Simulation summary

Task: estimate the r2SCAN result for Ba$_2$YAlO$_5$ (barium yttrium aluminum oxide) (space group P2$_1$/m).
Answer: density 5.41 g/cm³, energy above competing phases -5 meV/atom and cohesive energy 6.24 eV/atom

Task: estimate the r2SCAN+rVV10 result for BaSc$_{10}$In$_8$Hf$_2$Se$_{24}$ (space group R-3m) (spin polarisation off).
Answer: density 5.25 g/cm³ and cohesive energy 4.69 eV/atom